Calculated properties

crystal, symmetry, system, theory, atomic spin population (Voronoi partitioning) [electrons]
monoclinic HfO2, -, "(Sr_{Hf}–C_{O}) defect complex, charge -1, spin 1/2, on the O site with 3 Hf at a mean 2.08 Å, about C1 symmetry, nucleus: Hf with 7 O at 2.04 to 2.23 Å, 3.11 Å from the atom with the most spin", PBEsol on HSE06 geometries, 0.012
4H-SiC, P63mc, "vanadium (V, which isn't a vacancy) on Si's site next to a vacancy of C, 4H polytype, charge 0, spin 1/2, on the hexagonal site of C and the hexagonal site of Si, about Cs symmetry, nucleus: Si with 3 C at 1.86 to 1.90 Å, 2.79 Å from the atom with the most spin, mean of 2 alike", PBEsol on HSE06 geometries, 0.050